DFT results

1. Ge3As2Te6 in Cm: r²SCAN with spin-orbit coupling overall uniaxial spin fraction at the conduction band minimum in r²SCAN 85 %, valley splitting energy at the top of the valence band with the r2SCAN meta-GGA 71 meV
2. W4Ti3C7 in R-3m, (10-11) facet: r²SCAN specific surface energy 3.29 J/m^2
3. NiTa2S6 in P-3m1: r²SCAN+rVV10 bulk modulus K 51 GPa
4. NiSi3P4 in I-42m: r²SCAN r2SCAN Boltzmann-transport lattice thermal conductivity κ_l along the best-conducting direction at 300 K 48.62 W m⁻¹ K⁻¹
5. Nb2ZrSc3N6 in Cmcm: PBEsol with the coupling to phonons electronic heat capacity coefficient γ_el 12.19 mJ/(mol K²)
6. BaNb7O9 in P4/mmm: r²SCAN net magnetization 0.00 μ_B/atom
7. Cd4N2Se in I-4: HSE06 calculated minimum direct band gap 0.87 eV, crystallographic density D_x 5.17 g cm⁻³, formation energy with respect to competing phases 499 meV per atom
8. Sr4Sb2Se in I-42d, temperature: 300, bands: hse06, carriers: electrons, doping: 19: strained cells' stresses (r²SCAN+rVV10) P-wave modulus (AMSET input) 65 GPa
9. VMg3S4 in P-6m2: r²SCAN+rVV10 crystallographic density D_x 3.07 g cm⁻³, formation energy with respect to competing phases 22 meV per atom, cohesive energy 4.42 eV/atom
10. AgBa2Li3Te4 in Pmc21: r²SCAN crystallographic density D_x 5.13 g cm⁻³, cohesive energy 3.47 eV/atom
11. titanium carbosilicide MAX phase, (10-12) facet: r²SCAN specific surface energy 2.59 J/m^2
12. Mo3KTe3 in P63/m: r²SCAN+rVV10 average volume per atom 26.4 A^3/atom
13. VCa5O6 in C2/m: r²SCAN+U heat of formation -3.08 eV/atom
14. germanium monophosphide in R-3m: r²SCAN net magnetization 0.00 μ_B/atom
15. BaFeN2 in C2/c: r²SCAN crystallographic density D_x 5.62 g cm⁻³, formation energy with respect to competing phases 43 meV per atom, cohesive energy 4.61 eV/atom
16. Bi2Mg2Li4KSb in R3m: HSE06+D3 net magnetization 0.00 μ_B/atom